DFT results

detailed balance with unit sticking on optB88-vdW//rev-vdW-DF2 gives SiH3N(CH3)2 adsorbed on the Si-terminated Mo5Si3(110) surface (remark: the same calculation in rev-vdW-DF2 missed its lab check on binding energies; some starts fell apart, so it may be short-lived) a log10 of the desorption rate constant in s⁻¹ (200 °C) of 2.9, a log10 of the desorption rate constant in s⁻¹ (300 °C) of 5.4 and a log10 of the desorption rate constant in s⁻¹ (400 °C) of 7.1.